Calculated properties

DFT-r2SCAN predicts that a film, in (110) orientation, of gallium monoxide (ca. 9 Å thick, outermost gallium exchanged for indium) has a work function of 4.86 eV. r2SCAN+SOC predicts that a (100) slab of HfRhPtIn [I-4m2] (6.3 Å thick) has a work function of 4.26 eV. DFT-PBEsol gives a film, in (010) orientation, of Ir2Pt (ca. 12 Å thick, outermost iridium exchanged for cobalt) a work function of 5.21 eV. r2SCAN+SOC gives a (110) slab of La2Rh2Ga [Cmce] (7.6 Å thick) a work function of 3.07 eV. HSE03 gives a (100) slab of chromium diphosphide [C2/m] (17.6 Å thick) a work function of 4.64 eV. HISS predicts that the (110) surface of Ca2Zn3Ge [Pmc21] (7.6 Å film) has a work function of 4.27 eV. WC gives a (10-10) slab of Ti2TaC2N [P-3m1] (10.6 Å thick) a work function of 3.67 eV. DFT-HSE06 predicts that the (110) surface of Pd8AuSn2 [C2/m] (7.8 Å film) has a work function of 4.55 eV.